Simulation summary

We ran r²SCAN on a nearest-neighbor B_Be–H_i pair in wurtzite beryllium oxide (charge 0, Cs symmetry, local vibrational mode: the 2nd highest of 3, a bend or wag of H across its bond to B) and found that its vibrational frequency in the harmonic approximation is 1831 cm-1 and its harmonic frequency with the defect's H replaced by D is 1324 cm-1.
We ran r²SCAN on a nearest-neighbor N_O–V_La pair in A-type lanthanum oxide (charge +4, at a 4-fold site of O, C1 symmetry, local vibrational mode: the highest of 6) (remark: its lab check passed, but had no case like this) and found that its vibrational frequency in the harmonic approximation is 1453 cm-1 and its harmonic vibrational frequency with the defect's ¹⁴N replaced by ¹⁵N is 1419 cm-1.
When the band of the O-H stretch of OH bonded to Si (one mode per cell) at the reacting site before the step O-SiMe3* + SiH2Cl2 → O-SiH2Cl* + SiMe3Cl (earlier: SiMe3(NMe2) binds at O-H and loses NMe2 as HNMe2) on α-cristobalite SiO2(101) with 4.9 single silanols per nm² (1.6 nm² cell) is calculated with rev-vdW-DF2 (remark: such values missed their lab check in r2SCAN+rVV10), the vibrational frequency in the harmonic approximation is 3653 cm-1.
We ran GGA-PBEsol on the band of the twist of CH2 bonded to C and Ru (mixed with the rock of CH3 bonded to C; rock of CH2 bonded to C and Ru; one mode per cell) at the reacting site after the step Ru(dmbd)(CO)3 → Ru(dmbd)(CO)2* + CO (dmbd = 2,3-dimethylbutadiene) on hydroxylated α-Al2O3(0001), with 15.3 bridging OH per nm² (1.4 nm² cell) (remark: such values missed their lab check in r2SCAN+rVV10; the product may have lower forms) and found that its vibrational frequency in the harmonic approximation is 994 cm-1.
We ran r2SCAN+rVV10 on the band of the Hf-Cl stretch of Cl bonded to Hf (the higher in wavenumber of 2 such; one mode per cell) at the reacting site before the step HfCl3* → HfCl2* + Cl* (earlier: HfCl4 dissociates at its bond to Cl) on clean silicon (100) surface with p(2×2) dimer buckling (lateral cell size 1.2 nm²) and found that its vibrational frequency in the harmonic approximation is 392 cm-1.
We ran GGA-PBEsol on the band of the symmetric C-H stretch of CH3 bonded to Al (2 modes per cell) at the reacting site before the step O-H* + O-AlMe2* → (O)2AlMe* + CH4 (earlier: AlMe3 monomer binds at O-H and loses Me as CH4) on a-InGaZnO4 surface at a coverage of 6.9 OH/nm² (lateral cell size 1.2 nm²) (remark: such values missed their lab check in r2SCAN+rVV10; one small patch, and a learned potential made the glass) and found that its harmonic freq. (intensity-weighted avg.) is 2914 cm-1.
When the band of the bend of OH bonded to two Hf and Mo (the higher in wavenumber of 2 such; one mode per cell) at the reacting site before the step O-H* + O-MoO2Cl* → (O)2MoO2* + HCl (earlier: MoO2Cl2 binds at O-H and loses Cl as HCl) on hydroxylated m-HfO2(001) surface at a bridging OH coverage of 7.6 nm⁻² (lateral cell size 1.1 nm²) is calculated with rev-vdW-DF2 (remark: such values missed their lab check in r2SCAN+rVV10), the vibrational frequency in the harmonic approximation is 776 cm-1.
We ran GGA-PBEsol on the band of the Al-O stretch of OH bonded to Al (mixed with the bend of OH bonded to Al; motion of the slab's own bonds; 4 modes per cell) at the reacting site before the step O-H* + HfCl4 → O-HfCl3* + HCl on AlN(10-10), with one OH on each top Al and one H on each top N (0.9 nm² cell) and found that its harmonic freq. (intensity-weighted avg.) is 765 cm-1.
We ran RPBE at r2SCAN's lattice on a nearest-neighbor B_In–H_i pair in cubic indium phosphide in No. 216 (charge +1, C3v symmetry, local vibrational mode: the 2nd highest of 10, 2-fold degenerate) and found that its harmonic wavenumber for a supercell of 64 lattice sites with single-k-point sampling is 663 cm-1.
When the band of the antisymmetric N-H stretch of hydrogen-bonded NH2 bonded to Hf and Si (one mode per cell) at the reacting site after the step N-H* + HfCl4 → N-HfCl3* + HCl on (0001) face of beta-Si3N4 carrying 6.0 NH2 sites and 6.0 NH sites per nm² (lateral cell size 1.5 nm²) is calculated with GGA-PBEsol (remark: such values missed their lab check in r2SCAN+rVV10; the product may have lower forms), the vibrational frequency in the harmonic approximation is 3321 cm-1.
We ran r²SCAN on a nearest-neighbor Be_Ga–Si_In pair in CuAu-type In0.5Ga0.5As (In and Ga in alternate (001) planes (the real alloy is mostly random), charge 0, C1 symmetry, local vibrational mode: the 2nd highest of 6) and found that its vibrational frequency in the harmonic approximation is 425 cm-1 and its harmonic wavenumber for a supercell of 64 lattice sites with single-k-point sampling is 413 cm-1.
We ran r²SCAN on a nearest-neighbor B_Ga–Mg_Ga pair in zinc-blende gallium arsenide in No. 216 (charge -1, Cs symmetry, local vibrational mode: the highest of 6) and found that its vibrational frequency in the harmonic approximation is 528 cm-1, its harmonic wavenumber for a supercell of 64 lattice sites with single-k-point sampling is 534 cm-1 and its harmonic vibrational frequency with the defect's ¹¹B replaced by ¹⁰B is 552 cm-1.
When a nearest-neighbor Si_Y–V_O pair in C-type yttrium oxide (charge +1, C1 symmetry, local vibrational mode: the 3rd highest of 3, mainly a stretch of O-Si) is calculated with HSE06 at r2SCAN's lattice (remark: its lab check passed, but had no case like this; may lie within the host's longitudinal optical band), the vibrational frequency in the harmonic approximation is 662 cm-1.
When the band of the N-C stretch of CH2 bonded to C and N (mixed with the N-C stretch of CH3 bonded to N; the higher in wavenumber of 2 such; one mode per cell) at the reacting site after the step Ge-H* + Hf(NEtMe)4 → Ge-NEtMe* + HfH(NEtMe)3 on H-terminated Ge(100)-(2×1) (one H per dimer atom) (lateral cell size 1.3 nm²) is calculated with GGA-PBEsol (remark: the product may have lower forms), the vibrational frequency in the harmonic approximation is 1181 cm-1.
We ran RPBE at r2SCAN's lattice on a nearest-neighbor B_Ga–Mn_Ga pair in wurtzite gallium nitride in No. 186 (charge +2, Cs symmetry, local vibrational mode: the 3rd highest of 8 found about its light atoms, mostly of atoms other than the defect's B) and found that its vibrational frequency in the harmonic approximation is 793 cm-1.
When the band of the bend of CH bonded to two C, Pt and Ru (mixed with the C-C stretch of CH bonded to two C, Pt and Ru; the 5th highest in wavenumber of 8 such; 2 modes per cell) at the reacting site after the step Pt(MeCp)Me3 → C9H15Pt* + H* (Pt(MeCp)Me3 dissociates at a C-H bond of the ring's methyl) on adsorbate-free Ru(0001) (lateral cell size 1.0 nm²) is calculated with rev-vdW-DF2 (remark: such values missed their lab check in r2SCAN+rVV10; the product may have lower forms), the harmonic freq. (intensity-weighted avg.) is 994 cm-1.
When the band of the antisymmetric Co-C stretch of CH bonded to two C and Co (2 modes per cell) at the reacting site after the step CoCp(CO)2 → Co(C5H5)(CO)* + CO* on bare Ir(111) (1.0 nm² cell) is calculated with rev-vdW-DF2 (remark: such values missed their lab check in r2SCAN+rVV10; the product may have lower forms), the harmonic freq. (intensity-weighted avg.) is 347 cm-1.
We ran GGA-PBEsol on the band of the rock of CH3 bonded to Si (mixed with the rock of CH3 bonded to Si and W; the lower in wavenumber of 2 such; one mode per cell) at the reacting site after the step SiMe3(NMe2) → SiMe3* + NMe2* on adsorbate-free W(110) (lateral cell size 1.1 nm²) (remark: such values missed their lab check in r2SCAN+rVV10; the product may have lower forms) and found that its vibrational frequency in the harmonic approximation is 696 cm-1.
We ran PBEsol at r2SCAN's lattice on a nearest-neighbor Si_Ga–H_i pair in zinc-blende gallium phosphide in No. 216 (charge 0, C3v symmetry, local vibrational mode: the 3rd highest of 4, 2-fold degenerate) and found that its harmonic wavenumber for a supercell of 64 lattice sites with single-k-point sampling is 461 cm-1.
When the band of the Ti-Cl stretch of Cl bonded to Mo and Ti (one mode per cell) at the reacting site before the step TiCl2* → TiCl* + Cl* (earlier: TiCl4 dissociates at its bond to Cl, then the fragment gives Cl to the face) on adsorbate-free Mo(110) (lateral cell size 1.1 nm²) is calculated with GGA-PBEsol (remark: such values missed their lab check in r2SCAN+rVV10), the vibrational frequency in the harmonic approximation is 361 cm-1.
We ran r2SCAN+rVV10 on the band of the antisymmetric Si-C stretch of CH3 bonded to Si (one mode per cell) at the reacting site after the step SiMe3* → SiMe2* + Me* (earlier: SiMe3(NMe2) dissociates at its bond to NMe2) on adsorbate-free Al(111) (lateral cell size 1.1 nm²) (remark: such values missed their lab check in r2SCAN+rVV10; the product may have lower forms) and found that its vibrational frequency in the harmonic approximation is 638 cm-1 and its harmonic wavenumber ν̃ of the deuterated analogue (D instead of H) is 605 cm-1.